Compound, Symmetry, Functional, Interband ε2 (3 eV), Interband ε2 (5 eV)
Zr3O2, R-3c, r2SCAN, 13, 8.1